DFT results

At the RPBE on rescaled PBEsol geometries level, cleavage through a sheet of interstitial F in the (0001) plane of Co (P63/mmc) (4.78 F per nm² or 1 per 4 primitive cells of the plane, neutral cell, cut between atomic planes 1.98 Å apart) (remark: not checked against measurements) shows a change in the rigid work of separation per F atom (from the pure crystal's) of -3.95 eV, a peak traction (in rigid separation, estimated at PBEsol's peak opening) of 8.40 GPa and a relative change in the peak traction (from the pure crystal's, estimated at PBEsol's peak opening) of -71.0 %.